Relaxed structures from a DFT study of interstitial O near the interface of amorphous HfO2 on amorphous Al2O3

They can include metastable forms and reference structures, such as a clean host or a free molecule. Learned potentials proposed many of the starting structures, and made any amorphous part.

A periodic cell (Al104Hf80O317, charge -1, net moment 1 μB), relaxed in HSE06:
501
Lattice="11 11 0 -11 11 0 0 0 23.3476" pbc="T T T"
Al 3.351 7.145 0.005
O 0.764 4.523 0.134
O 0.749 15.511 0.134
Hf 0.049 6.55 0.249
Hf 0.023 17.553 0.18
Al 3.288 18.189 0.163
Hf 1.212 9.518 0.314
Hf 1.174 20.524 0.329
Hf -6.297 13.261 0.411
Hf 4.721 13.309 0.444
O -1.31 3.079 0.498
O 3.777 5.444 0.536
O -8.583 11.177 0.534
O 2.453 11.167 0.52
O -1.331 14.037 0.536
O 7.088 7.236 0.604
O -3.944 7.253 0.647
O 3.761 16.5 0.632
Hf -2.812 12.759 0.831
Hf 8.188 12.833 0.799
Hf 4.52 10.011 0.949
Hf -6.523 10.05 1.036
O -2.106 10.863 1.015
Hf 8.075 8.918 1.1
Hf -2.962 8.973 1.146
O 1.679 7.615 1.233
O -1.034 8.134 1.237
O 1.506 18.651 1.173
O -1.012 19.142 1.176
O 4.425 7.803 1.332
O 8.58 10.961 1.428
O -6.587 7.864 1.485
O 0.968 1.94 1.63
O -3.46 4.984 1.573
O -3.488 15.984 1.605
O -4.649 10.028 1.727
O 1.003 12.921 1.657
Hf -5.511 5.824 1.849
Hf 5.421 5.782 1.816
O 6.293 9.833 1.779
O -5.91 14.71 1.937
O -6.611 12.094 1.986
O 4.422 12.141 1.995
O 5.125 14.756 1.958
O -0.72 16.652 2.04
Hf 0.087 3.756 2.133
O -0.731 5.643 2.055
Hf 0.103 14.756 2.123
O 0.876 9.853 2.317
O 0.75 20.953 2.259
O 3.439 9.91 2.629
O 7.091 12.751 2.603
O -7.724 9.916 2.717
Hf -8.737 11.736 2.733
Hf 2.344 11.693 2.736
O -3.872 12.605 2.65
O 1.692 4.34 3.028
O 1.708 15.376 2.982
Hf 0.055 19.12 3
Hf 3.026 7.947 3.056
Hf -0.135 8.174 3.102
O 8.35 9.036 3.142
Hf -2.519 5.259 3.341
O -2.828 9.104 3.252
O 4.022 6.232 3.357
Hf 7.372 10.866 3.353
Hf -2.505 16.282 3.359
O -1.435 3.44 3.497
O -4.242 6.486 3.478
O -1.436 14.491 3.527
O 4.253 17.227 3.534
O -4.363 17.468 3.459
Hf -7.53 8.071 3.564
Hf 5.302 13.572 3.649
O 1.719 18.177 3.627
O 1.357 7.044 3.744
Hf -3.949 10.802 3.676
Hf -5.726 13.609 3.653
O -5.847 9.56 4.056
O -7.533 12.754 4.114
O 3.481 12.754 4.125
O -1.428 17.995 4.102
O -1.513 6.975 4.161
O -3.888 3.95 4.32
O -3.937 14.931 4.288
O -9.809 11.85 4.411
O 1.227 11.86 4.39
O -2.118 11.479 4.46
O 8.964 11.509 4.468
Hf 2.636 16.131 4.54
Hf 2.596 5.122 4.58
O 4.507 15.091 4.637
O -6.5 15.184 4.582
Hf 7.522 7.954 4.682
O 6.364 9.735 4.742
O -0.033 20.037 4.823
Hf -3.396 7.886 4.868
O 3.313 8.466 4.932
O -0.174 9.095 4.873
Hf -2.601 13.441 4.97
Hf 8.42 13.46 5.021
O -4.599 12.461 5.097
O 6.464 12.529 5.136
Hf 10.752 10.965 5.439
Hf -0.262 11.06 5.392
O 1.872 3.476 5.537
Hf -5.269 5.496 5.53
O -7.79 8.279 5.549
O -4.115 9.806 5.549
O 1.892 14.53 5.55
Hf -5.202 16.552 5.467
O -3.139 17.003 5.581
O -3.194 5.977 5.718
O -5.202 7.55 5.805
O 5.837 7.548 5.851
O 1.341 17.101 5.915
Hf 4.69 9.244 6.034
Hf -8.418 12.565 6.041
O -0.897 5.012 6.066
O 1.39 6.009 6.103
Hf -0.441 7.135 6.112
O 4.163 11.211 6.106
Hf 2.615 12.625 6.066
O -0.761 13.003 6.072
Hf -0.516 18.241 6.094
O -2.322 19.674 6.119
O -0.721 1.994 6.165
O -6.854 11.222 6.223
O -0.878 16.16 6.192
Hf -6.213 9.321 6.284
O -2.187 8.389 6.391
O 3.85 16.758 6.433
O 3.913 5.664 6.579
O -9.606 10.954 6.762
O 1.386 11.016 6.767
O -6.747 13.746 6.816
O -2.836 14.175 6.814
O -2.866 3.109 6.891
Hf 0.663 4.065 7.018
O 4.32 13.742 7.022
Hf 0.728 15.227 7.043
Hf 5.626 12.198 7.202
O 0.933 8.206 7.291
O -1.122 10.639 7.341
Hf -5.39 12.283 7.335
O 0.867 19.226 7.326
O -4.714 4.945 7.423
Hf -2.55 5.037 7.442
Hf -3.073 9.873 7.447
O 9.921 10.59 7.406
O -4.662 16.02 7.361
Hf 2.637 18.094 7.364
O 7.723 11.755 7.518
Hf -2.542 16.094 7.466
Hf 7.952 9.787 7.584
O -3.298 11.872 7.612
Hf 2.518 6.921 7.704
O 5.905 10.042 7.698
O 1.635 2.343 7.83
O 3.74 8.597 7.828
O 1.593 13.435 7.804
O -1.541 18.018 7.843
O -1.22 6.684 7.918
O -5.142 10.174 7.896
O -7.254 8.724 8.032
Hf -1.54 12.818 8.023
Hf -1.574 1.75 8.064
Hf -6.371 15.234 8.147
O 1.831 5.059 8.327
Hf 0.632 9.958 8.318
O 1.591 16.517 8.33
O -0.91 3.768 8.431
O -0.883 14.826 8.367
Hf 0.678 20.966 8.393
Hf 4.914 15.053 8.628
O 3.884 11.692 8.693
O -6.962 11.966 8.845
O -5.057 13.716 8.772
O 5.99 13.33 8.921
O 4.124 5.979 9.297
O -2.733 9.134 9.255
O 0.039 11.788 9.322
O -0.049 0.82 9.391
O 8.419 9.286 9.403
Hf 4.308 9.805 9.423
O 4.19 16.913 9.377
O -2.738 5.451 9.481
O -2.569 16.468 9.521
Hf -6.68 10.065 9.591
Hf 2.287 12.662 9.575
O 3.18 14.527 9.597
O 2.132 10.218 9.71
O -8.859 10.474 9.734
Hf -8.843 12.745 9.716
O -7.54 14.448 9.692
O 1.893 7.136 9.777
Hf -1.639 7.314 9.823
O -0.116 8.713 9.858
Hf -1.545 18.352 9.876
O 0.033 19.695 9.919
O -2.034 13.206 9.952
O 8.784 13.164 9.963
O 5.876 8.397 10.058
O -5.262 8.563 10.14
O 2.293 18.368 10.149
Hf 2.249 16.306 10.234
Hf 2.311 5.181 10.296
O 1.046 3.632 10.523
Hf -1.572 4.053 10.498
O 5.812 10.875 10.474
O -5.12 11.13 10.527
Hf -1.369 15.06 10.517
O 0.824 14.886 10.551
Hf -5.687 13.187 10.659
O 5.608 14.946 10.78
Hf 4.782 6.972 10.93
Hf -6.547 7.228 10.916
Hf 5.663 12.861 10.879
O -0.585 5.952 10.984
Hf -3.748 9.686 11.024
O -5.479 15.171 11.014
O -0.463 17.087 11.023
O 3.602 8.685 11.09
Hf 7.28 9.608 11.103
Hf 1.468 8.761 11.214
O 3.766 12.551 11.241
Hf -0.846 0.858 11.311
O -7.393 9.093 11.34
Hf -0.738 11.844 11.269
O -7.433 12.487 11.314
Hf 1.521 19.917 11.422
O -2.632 7.893 11.478
O 1.353 12.481 11.513
O -2.56 18.901 11.524
O 1.174 1.4 11.702
O -2.666 11.287 11.714
O 8.202 11.318 11.794
O -0.862 2.784 12.025
O -2.857 4.432 12.028
O 3.234 6.007 11.974
O -4.908 6.513 12.032
Al -4.583 4.77 12.07
O 6.31 6.471 12.133
O 0.065 10.102 12.07
O -0.764 13.696 12.083
O -2.653 15.434 12.092
O 3.228 16.898 12.051
O -0.089 21.105 12.129
Al 0.854 3.176 12.232
Al 0.923 14.208 12.195
Al -4.38 15.688 12.185
O -4.588 13.139 12.557
Al -0.293 6.231 12.726
Al 2.772 12.223 12.713
O 6.466 13.094 12.733
O 1.085 7.405 12.774
Al -8.333 12.195 12.805
Al -0.222 17.277 12.776
Al -3.546 7.359 12.935
O 1.127 18.462 12.874
O -4.157 9.124 12.966
O 6.894 9.097 13.037
Al -3.406 18.348 13.037
O 0.65 4.774 13.078
O 0.647 15.771 13.121
Al -2.897 12.365 13.222
O -8.922 10.43 13.258
O 2.146 10.536 13.273
O 2.208 2.914 13.386
Al 8.1 12.359 13.355
O 2.232 13.889 13.379
O -1.953 6.306 13.533
Al 2.73 6.639 13.604
O 4.283 11.639 13.633
O -1.151 11.731 13.633
O -1.873 17.352 13.609
Al 2.745 17.586 13.65
O -6.815 11.664 13.693
O 9.827 11.798 13.656
O -4.474 4.582 13.865
Al 0.353 10.667 13.866
Al 0.302 21.678 13.875
Al -2.683 4.565 13.956
O -7.457 8.185 14.003
O 3.528 8.222 14.003
Al -2.537 15.544 14.024
O -4.321 15.605 13.951
Al -5.396 12.6 14.06
Al 5.626 12.553 14.216
O -2.363 2.844 14.285
Al -7.435 10.013 14.271
Al 3.575 10.052 14.288
O -2.354 13.791 14.252
O 4.4 5.884 14.442
O -4.008 11.517 14.419
O 4.353 16.867 14.529
Al -4.177 9.761 14.62
O 7.025 11.484 14.561
Al 1.524 4.092 14.679
O -4.251 7.308 14.715
Al 6.835 9.711 14.698
Al 1.49 15.08 14.686
O 6.775 7.326 14.78
O 0.853 1.199 14.903
Al -0.782 2.141 14.922
O 0.838 12.198 14.939
Al -0.794 13.088 14.89
Al -6.1 7.54 15.023
Al 4.896 7.544 15.014
O 1.967 5.844 15.061
Al -5.601 15.627 15.123
O 1.928 16.83 15.092
O -0.181 9.641 15.227
Al 5.356 15.604 15.158
O -0.216 20.654 15.223
O -0.163 3.826 15.347
O -5.822 9.515 15.275
O 5.173 9.506 15.307
O -5.779 13.821 15.335
O -0.202 14.813 15.35
O 5.207 13.789 15.429
O -2.8 9.203 15.598
O 8.22 9.187 15.66
O -2.593 5.205 15.789
O -7.965 10.775 15.797
O 3.104 10.861 15.805
O -2.549 16.205 15.838
Al -2.814 7.323 15.871
Al -2.789 18.314 15.932
O 2.397 3.191 15.994
Al -8.81 12.332 16.045
O 2.379 14.209 16.006
Al 2.174 12.363 16.058
O -1.043 7.094 16.202
O -1.402 12.2 16.296
O 9.62 12.222 16.312
O -1.021 18.093 16.25
Al -0.772 5.198 16.427
Al -1.681 10.408 16.355
Al 9.322 10.422 16.367
Al 0.037 8.464 16.527
Al -0.754 16.181 16.47
Al 0.055 19.47 16.514
O 4.304 7.332 16.674
O -6.679 7.37 16.69
Al 2.267 6.266 16.807
Al 2.257 17.255 16.818
O -5.158 15.885 16.877
O 5.838 15.889 16.894
Al -6.652 10.31 16.987
Al 4.341 10.328 17.034
Al -5.504 13.411 17.104
O 1.612 7.931 17.165
Al 5.503 13.401 17.198
O 1.623 18.926 17.163
Al -3.376 4.676 17.325
O -5.726 11.748 17.296
O -3.759 13.849 17.349
Al -3.379 15.653 17.334
O 0.707 5.528 17.351
O 5.325 11.725 17.41
O 7.244 13.859 17.376
O 0.721 16.508 17.388
O -3.643 7.164 17.475
O -3.655 18.169 17.505
O -2.996 10.963 17.614
O 8.018 10.981 17.628
Al -2.51 12.64 17.554
Al 8.503 12.659 17.568
O -0.639 20.719 17.639
O -0.664 9.709 17.666
Al 2.535 3.385 17.781
Al -5.377 7.637 17.817
Al 5.601 7.617 17.813
O -8.538 12.545 17.754
O 2.489 12.566 17.766
Al 2.537 14.404 17.794
O -1.42 4.392 17.932
O 3.177 5.179 17.894
O 3.193 16.189 17.9
O 5.511 9.332 18.035
O -5.467 9.354 18.017
O -1.394 15.36 17.964
O -8.019 10.069 18.219
O 2.945 10.081 18.218
Al 4.888 4.977 18.442
O -6.599 14.17 18.389
O 4.401 14.183 18.434
Al 4.898 16 18.467
Al 2.091 8.672 18.702
Al -4.121 10.236 18.706
Al 6.852 10.265 18.697
Al 2.134 19.66 18.698
O 1.161 3.56 18.946
Al 0.144 5.066 19.03
O 1.186 14.555 18.977
O -1.86 2.057 19.131
O -3.39 5.13 19.065
O -1.865 13.018 19.119
Al 0.152 16.039 19.061
O -3.379 16.124 19.063
O -5.68 6.605 19.185
O 5.304 6.575 19.173
Al -0.301 21.386 19.243
Al -2.995 6.963 19.271
Al -0.351 10.384 19.313
Al -8.312 11.504 19.255
Al 2.669 11.521 19.262
Al -3 17.968 19.272
O -1.273 6.872 19.525
O -3.347 8.839 19.498
O 7.629 8.865 19.51
O -1.277 17.872 19.499
Al -2.186 3.844 19.574
O -10.137 11.636 19.57
O 0.842 11.64 19.562
Al -2.182 14.817 19.573
O 0.661 8.991 19.702
O 0.68 19.988 19.662
O 1.107 6.26 19.991
O 3.047 7.93 19.956
O 1.106 17.239 20.028
O 3.038 18.922 19.99
O -4.311 11.421 20.075
O 6.701 11.435 20.101
Al 1.012 2.316 20.184
Al 0.989 13.309 20.212
O -8.235 13.005 20.271
O 2.746 13.001 20.31
O -5.644 15.431 20.261
O 5.342 15.463 20.282
O 9.443 10.78 20.382
Al -7.011 14.222 20.39
Al 3.959 14.237 20.415
Al -0.007 18.564 20.434
O -0.748 4.238 20.543
Al -0.009 7.564 20.485
O 3.777 10.654 20.548
O -1.555 10.769 20.52
Al -2.726 12.246 20.519
Al 8.267 12.285 20.523
O -7.258 10.634 20.575
O -0.741 15.194 20.553
Al 2.689 6.319 20.788
O -3.186 14.031 20.811
O 7.824 14.047 20.837
Al 2.685 17.331 20.849
Al -5.292 6.112 21.003
Al 5.726 6.075 20.974
O -3.734 6.967 21.01
O -3.743 17.977 20.999
O 2.99 4.545 21.127
Al 3.981 8.9 21.138
Al -3.744 8.711 21.209
Al 7.239 8.72 21.217
Al -7.023 8.874 21.191
Al -5.723 11.279 21.237
O 2.994 15.56 21.183
Al 5.281 11.328 21.252
O -5.933 13.25 21.438
O 5.067 13.27 21.425
O -5.335 9.375 21.49
O 5.656 9.382 21.55
Al 6.39 14.506 21.642
O 4.335 6.966 21.711
Al -4.594 14.464 21.66
O -6.676 6.988 21.763
O 0.499 2.439 21.89
O 0.493 13.423 21.922
Al 9.53 10.628 22.13
O 0.021 19.092 22.132
O 0.077 8.084 22.206
Al -0.617 3.879 22.343
O 8.493 12.03 22.292
O -2.602 12.083 22.277
O -4.618 5.106 22.432
O 8.38 9.31 22.434
Al -1.558 10.673 22.385
Al -0.635 14.84 22.363
O -4.615 16.079 22.42
O 1.965 6.367 22.452
O -2.646 9.24 22.45
O 1.965 17.383 22.502
O -1.553 5.55 22.733
O -1.587 16.484 22.721
O 3.127 8.95 22.789
O -10.914 10.974 22.833
O 0.146 10.969 22.83
Al 2.521 4.57 22.901
O -7.855 8.959 22.87
O -5.896 11.366 23.006
O 5.178 11.42 23.023
Al 2.529 15.593 22.962
Al 1.349 1.56 23.249
O -8.165 13.807 23.228
Al -3.221 5.772 23.311
Al 1.357 12.54 23.267
O -4.362 13.697 23.325
O 6.648 13.727 23.286
O 2.851 13.828 23.262
Al -3.228 16.716 23.331

A periodic cell (Al104Hf80O317, charge -2), relaxed in HSE06:
501
Lattice="11 11 0 -11 11 0 0 0 23.3476" pbc="T T T"
Al -3.236 16.693 0.003
O 0.759 4.54 0.128
O 0.73 15.505 0.13
Hf -0.006 17.554 0.183
Al 3.271 18.19 0.185
Hf 0.025 6.555 0.274
Hf 1.212 9.533 0.31
Hf -6.313 13.244 0.423
Hf 4.714 13.29 0.441
Hf 1.171 20.562 0.363
O -1.314 3.07 0.508
O 3.842 5.425 0.519
O -8.607 11.219 0.474
O 2.45 11.175 0.475
O -1.352 14.008 0.542
O 7.045 7.206 0.61
O -4.004 7.234 0.655
O 3.745 16.502 0.651
Hf 8.179 12.819 0.799
Hf -2.839 12.729 0.862
Hf -6.562 10.041 1.026
Hf 4.508 10.022 0.966
O -2.123 10.836 0.998
Hf 8.052 8.887 1.113
Hf -3.014 8.96 1.166
O 1.448 18.668 1.176
O -1.087 19.054 1.204
O -1.148 8.064 1.27
O 1.481 7.669 1.37
O 4.409 7.781 1.353
O 8.539 10.938 1.415
O -6.591 7.851 1.498
O 0.962 1.944 1.629
O -3.472 4.992 1.606
O 0.999 12.924 1.629
O -3.502 15.961 1.622
O -4.7 10.012 1.735
O 6.26 9.801 1.819
Hf 5.449 5.75 1.853
Hf -5.518 5.836 1.865
O 5.11 14.734 1.941
O -6.653 12.053 1.982
O 4.411 12.088 1.971
O -5.92 14.681 1.959
O -0.766 16.596 2.042
O -0.726 5.624 2.075
Hf 0.077 14.736 2.118
Hf 0.08 3.749 2.152
O 0.578 20.992 2.222
O 0.768 9.947 2.262
O -7.942 9.851 2.527
O 3.341 9.873 2.589
O 7.078 12.742 2.598
Hf -8.736 11.738 2.721
Hf 2.3 11.683 2.708
O -3.919 12.548 2.675
O 1.695 4.326 3.038
Hf -0.087 8.157 3.043
O 1.69 15.414 2.952
Hf 0.08 19.142 3.003
Hf 3.037 7.903 3.081
O 8.339 9.034 3.15
O -2.905 9.103 3.268
Hf -2.507 5.274 3.379
O 4.042 6.2 3.375
Hf 7.362 10.857 3.361
Hf -2.486 16.271 3.381
O -1.441 3.439 3.513
O -4.252 6.488 3.508
O -1.446 14.453 3.523
O -4.344 17.466 3.472
Hf -7.425 8.17 3.588
Hf 5.292 13.58 3.649
O 4.269 17.265 3.566
O 1.758 18.243 3.639
Hf -4.102 10.715 3.732
Hf -5.711 13.6 3.681
O 1.384 7.017 3.813
O -1.485 7.007 4.135
O -5.872 9.491 4.114
O -7.513 12.725 4.126
O 3.461 12.753 4.077
O -1.399 18 4.106
O -3.911 3.936 4.313
O -3.941 14.905 4.288
O -9.79 11.839 4.408
O 1.197 11.866 4.361
O -2.154 11.438 4.481
O 8.962 11.5 4.463
Hf 2.624 16.172 4.478
Hf 2.606 5.098 4.599
O 4.498 15.125 4.593
O -6.489 15.172 4.611
Hf 7.558 7.947 4.702
O -0.121 9.079 4.836
O 6.402 9.737 4.789
O -0.011 20.043 4.847
Hf -3.356 7.894 4.901
O 3.365 8.466 4.921
Hf -2.605 13.39 4.962
Hf 8.416 13.447 5.019
O -4.619 12.443 5.144
O 6.456 12.528 5.132
Hf -0.289 11.032 5.359
Hf 10.761 10.98 5.439
Hf -5.206 5.494 5.473
O 1.886 14.548 5.498
Hf -5.182 16.547 5.479
O 1.889 3.461 5.555
O -3.111 5.92 5.626
O -7.682 8.144 5.61
O -4.03 9.802 5.643
O -3.112 16.977 5.561
O -5.091 7.491 5.947
O 5.87 7.543 5.87
O 1.422 17.106 5.933
Hf 2.586 12.62 6.003
O -0.755 12.982 6.046
O -0.83 5.016 6.052
O 1.451 5.994 6.139
Hf -0.369 7.141 6.085
Hf 4.715 9.251 6.055
O 4.152 11.203 6.087
Hf -8.387 12.549 6.058
Hf -0.438 18.254 6.098
O -2.296 19.659 6.145
O -0.716 1.975 6.156
O -0.828 16.173 6.155
Hf -6.12 9.297 6.25
O -6.845 11.198 6.271
O -2.117 8.364 6.409
O 3.956 5.657 6.615
O 3.946 16.569 6.643
O 1.393 11.011 6.734
O -9.599 10.958 6.763
O -6.722 13.737 6.842
O -2.803 14.172 6.798
O -2.819 3.123 6.872
O 4.256 13.724 6.869
Hf 0.702 4.074 7.05
Hf 0.764 15.242 7.019
Hf 5.603 12.219 7.203
O 0.992 8.208 7.284
O -1.085 10.632 7.337
Hf -5.356 12.266 7.339
O -4.624 4.934 7.362
Hf -2.494 5.046 7.418
O 9.925 10.599 7.412
O -4.609 16.021 7.362
Hf -2.492 16.09 7.442
Hf 2.72 18.085 7.425
O 0.939 19.224 7.352
Hf -3.023 9.871 7.465
O 7.713 11.788 7.522
Hf 7.953 9.816 7.565
O -3.256 11.87 7.629
Hf 2.567 6.921 7.734
O 5.904 10.077 7.699
O 1.663 2.339 7.846
O 1.598 13.442 7.773
O -1.467 17.998 7.838
O -1.144 6.67 7.912
O 3.766 8.619 7.852
O -5.105 10.177 7.918
Hf -1.501 12.824 8.001
Hf -1.57 1.762 8.064
O -7.21 8.724 8.057
Hf -6.301 15.223 8.167
Hf 0.677 9.963 8.297
O -0.858 14.838 8.348
Hf 4.733 15.189 8.288
O 1.593 16.516 8.344
O -0.888 3.768 8.439
O 1.828 5.085 8.372
Hf 0.696 20.97 8.393
O 3.905 11.748 8.678
O 5.891 13.511 8.806
O -5.003 13.699 8.775
O -6.918 11.974 8.894
O 4.176 5.979 9.314
O -2.694 9.114 9.276
O 0.064 11.8 9.309
O 4.144 16.975 9.314
O -0.05 0.834 9.396
O 8.404 9.277 9.372
Hf 4.332 9.871 9.436
O -2.727 5.485 9.454
O -2.554 16.474 9.504
Hf -6.65 10.053 9.579
Hf 2.279 12.694 9.566
O 3.21 14.549 9.558
O 2.156 10.256 9.702
O -8.845 10.478 9.738
Hf -8.812 12.759 9.737
O -7.497 14.451 9.674
O 1.976 7.155 9.815
Hf -1.601 7.311 9.81
O -0.069 8.71 9.846
O -2.005 13.214 9.938
O 8.727 13.188 9.942
Hf -1.538 18.361 9.864
O 0.027 19.716 9.921
O 5.866 8.452 10.054
O -5.23 8.548 10.152
Hf 2.253 16.305 10.242
O 2.269 18.369 10.16
Hf 2.375 5.165 10.312
O 5.862 10.967 10.423
O 1.148 3.603 10.544
Hf -1.641 4.062 10.497
O 0.842 14.867 10.543
Hf -1.363 15.069 10.503
O -5.097 11.105 10.554
Hf -5.656 13.154 10.657
Hf 5.598 13.016 10.774
Hf 4.761 7.042 10.93
Hf -6.527 7.222 10.908
O 5.531 15.012 10.903
O -0.575 5.924 10.981
Hf -3.715 9.669 11.03
O -5.45 15.131 11.006
O -0.456 17.09 11.017
O 3.619 8.763 11.125
Hf 7.279 9.655 11.08
Hf 1.487 8.786 11.222
O 3.739 12.553 11.222
Hf -0.817 0.852 11.311
O -7.374 9.076 11.334
Hf -0.733 11.857 11.252
O -7.419 12.523 11.342
Hf 1.535 19.916 11.417
O -2.591 7.878 11.488
O 1.342 12.483 11.518
O -2.562 18.925 11.506
O 1.185 1.391 11.728
O -2.649 11.288 11.707
O 8.258 11.301 11.793
O -0.849 2.8 11.981
O -2.873 4.462 12.045
O 3.262 6.021 11.994
O 3.237 16.91 12.049
Al -4.601 4.806 12.131
O 6.299 6.493 12.104
O -4.903 6.551 12.075
O 0.06 10.109 12.065
O -0.771 13.706 12.081
O -2.65 15.452 12.079
O -0.071 21.104 12.138
Al 0.865 3.178 12.235
Al 0.917 14.208 12.197
Al -4.378 15.717 12.16
O -4.568 13.108 12.563
Al -0.282 6.227 12.717
Al 2.768 12.224 12.702
O 6.47 13.069 12.664
O 1.091 7.407 12.769
Al -8.321 12.2 12.823
Al -0.222 17.286 12.771
Al -3.514 7.37 12.946
O 1.131 18.465 12.88
O -4.109 9.131 12.982
O 6.875 9.115 13.013
Al -3.412 18.372 13.009
O 0.66 4.772 13.088
O 0.646 15.777 13.116
Al -2.893 12.361 13.219
O -8.908 10.432 13.27
O 2.139 10.532 13.269
Al 8.104 12.369 13.32
O 2.208 2.913 13.409
O 2.229 13.893 13.377
O -1.932 6.305 13.55
Al 2.729 6.643 13.613
O 4.268 11.649 13.633
O -1.153 11.735 13.64
O -1.879 17.369 13.598
Al 2.747 17.593 13.648
O -6.803 11.661 13.706
O 9.844 11.817 13.651
O -4.46 4.584 13.907
Al -10.687 10.685 13.876
Al 0.347 10.671 13.861
O -4.329 15.613 13.928
Al -2.671 4.575 13.972
O -7.452 8.186 14.012
O 3.525 8.226 14.009
Al -2.545 15.55 14.005
Al -5.38 12.592 14.064
Al 5.632 12.568 14.157
O -2.353 13.799 14.248
O -2.353 2.85 14.266
Al -7.427 10.013 14.282
Al 3.574 10.059 14.284
O -3.992 11.516 14.44
O 4.396 5.886 14.451
O 7.027 11.5 14.536
O 4.354 16.863 14.53
Al -4.165 9.761 14.634
Al 1.525 4.093 14.689
O -4.239 7.313 14.729
Al 6.832 9.73 14.676
Al 1.493 15.082 14.681
O 6.772 7.333 14.757
O 0.855 1.199 14.919
Al -0.781 2.143 14.922
O 0.838 12.201 14.936
Al -0.796 13.092 14.889
Al -6.092 7.536 15.024
Al 4.898 7.55 15.009
O 1.962 5.85 15.074
Al -5.598 15.627 15.113
O 1.928 16.831 15.091
O -0.18 9.647 15.232
Al 5.345 15.595 15.17
O -0.216 20.66 15.223
O -5.815 9.515 15.281
O 5.176 9.515 15.302
O -5.77 13.82 15.331
O -0.198 14.814 15.348
O -0.162 3.829 15.361
O 5.209 13.777 15.414
O -2.793 9.203 15.621
O 8.217 9.194 15.638
O -2.586 5.206 15.805
O -7.962 10.777 15.807
O 3.098 10.855 15.808
O -2.554 16.208 15.821
Al -2.812 7.327 15.887
Al -2.789 18.316 15.903
O 2.398 3.195 16.008
O 2.383 14.21 16.003
Al -8.809 12.333 16.056
Al 2.175 12.363 16.052
O -1.043 7.098 16.22
O -1.022 18.096 16.236
O -1.401 12.207 16.301
O 9.615 12.225 16.309
Al -0.771 5.2 16.443
Al -1.677 10.416 16.363
Al 9.32 10.424 16.357
Al 0.036 8.471 16.532
Al -0.761 16.181 16.46
Al 0.051 19.473 16.511
O 4.305 7.339 16.669
O -6.677 7.37 16.69
Al 2.262 6.27 16.816
Al 2.245 17.254 16.818
O -5.157 15.886 16.869
O 5.831 15.882 16.9
Al -6.653 10.309 16.996
Al 4.338 10.324 17.034
Al -5.507 13.41 17.102
O 1.609 7.936 17.177
Al 5.497 13.393 17.187
O 1.618 18.927 17.165
Al -3.384 4.674 17.33
O -5.727 11.747 17.302
Al -3.375 15.653 17.327
O 0.702 5.54 17.375
O 5.318 11.719 17.426
O -3.763 13.849 17.353
O 7.239 13.856 17.375
O 0.705 16.514 17.387
O -3.649 7.159 17.486
O -3.647 18.168 17.485
O -2.995 10.967 17.622
O 8.012 10.981 17.615
Al -2.51 12.644 17.56
Al 8.5 12.658 17.566
O -0.647 20.72 17.637
O -0.661 9.714 17.674
Al 2.532 3.386 17.792
Al -5.383 7.634 17.824
Al 5.61 7.613 17.799
O -8.551 12.545 17.766
O 2.474 12.565 17.762
Al 2.528 14.403 17.793
O -1.421 4.39 17.945
O 3.17 5.188 17.906
O -1.417 15.352 17.948
O 3.181 16.188 17.897
O 5.508 9.327 18.034
O -5.47 9.352 18.024
O -8.025 10.068 18.226
O 2.942 10.081 18.228
Al 4.884 4.973 18.434
O -6.609 14.17 18.376
O 4.391 14.179 18.426
Al 4.885 15.994 18.468
Al 2.08 8.679 18.714
Al -4.123 10.236 18.709
Al 6.848 10.267 18.686
Al 2.126 19.659 18.702
O 1.155 3.568 18.959
O 1.167 14.562 18.966
O -1.86 2.05 19.131
O -3.397 5.124 19.069
Al 0.131 5.072 19.052
O -1.864 13.011 19.127
O -3.387 16.123 19.061
Al 0.133 16.053 19.062
O -5.694 6.597 19.186
O 5.314 6.572 19.156
Al -2.988 17.968 19.249
Al -0.311 21.382 19.246
Al -3.001 6.958 19.277
Al -0.364 10.385 19.327
Al -8.32 11.504 19.265
Al 2.655 11.529 19.261
O -1.278 6.868 19.533
O -3.346 8.839 19.5
O 7.645 8.866 19.488
O -1.262 17.841 19.465
Al -2.195 3.837 19.576
O -10.147 11.634 19.578
O 0.83 11.641 19.562
Al -2.194 14.811 19.571
O 0.65 8.989 19.717
O 0.667 19.981 19.662
O 1.087 6.253 20.049
O 3.031 7.93 19.972
O 1.106 17.234 20.035
O 3.027 18.922 19.997
O -4.321 11.421 20.076
O 6.698 11.435 20.09
Al 0.999 2.316 20.187
Al 0.966 13.318 20.201
O -5.661 15.425 20.246
O -8.246 13.012 20.277
O 2.726 13.011 20.303
O 5.329 15.456 20.284
O 9.428 10.767 20.382
Al -7.027 14.232 20.408
Al 3.945 14.238 20.426
Al -0.016 18.552 20.432
Al -0.028 7.568 20.507
O -1.569 10.762 20.536
Al -2.732 12.238 20.529
Al 8.263 12.277 20.521
O -0.754 15.191 20.549
O -0.766 4.239 20.554
O -7.272 10.636 20.58
O 3.76 10.666 20.557
Al 2.678 6.326 20.813
O -3.197 14.02 20.807
O 7.809 14.035 20.829
Al 5.764 6.056 20.937
Al 2.679 17.333 20.865
Al -5.302 6.104 21.007
O -3.749 6.964 21.002
O -3.723 17.98 20.973
Al 3.979 8.918 21.126
O 2.977 4.559 21.15
Al -3.756 8.706 21.208
Al 7.243 8.717 21.194
Al -7.034 8.87 21.197
Al -5.732 11.273 21.238
Al 5.283 11.324 21.245
O 2.984 15.562 21.195
O -5.949 13.254 21.449
O 5.054 13.262 21.428
O -5.347 9.372 21.478
O 5.657 9.381 21.501
Al 6.382 14.497 21.643
O 4.381 6.958 21.677
Al -4.595 14.443 21.675
O -6.685 6.98 21.765
O 0.485 2.447 21.891
O 0.475 13.421 21.912
Al 9.507 10.607 22.132
O -0.034 19.066 22.126
O 0.063 8.082 22.228
O 8.483 12.022 22.289
O -2.632 12.076 22.29
Al -0.631 3.886 22.355
O -4.619 5.095 22.429
O 8.352 9.296 22.441
Al -1.588 10.662 22.414
Al -0.656 14.831 22.369
O -4.589 16.066 22.388
O 2.018 6.416 22.522
O -2.671 9.221 22.459
O 1.955 17.389 22.517
O -1.608 16.459 22.724
O -1.576 5.542 22.751
O 3.16 8.924 22.805
O -10.938 10.956 22.816
O 0.132 10.959 22.815
Al 2.527 4.587 22.928
O -7.856 8.952 22.875
O -5.902 11.361 23.003
O 5.197 11.397 23.016
Al 2.516 15.595 22.976
Al 1.339 1.586 23.243
O 2.831 2.829 23.242
Al 1.35 12.542 23.243
Al -3.239 5.76 23.34
Al 3.509 7.12 23.288
O -4.377 13.688 23.343
O 6.643 13.717 23.284
O 2.849 13.828 23.256
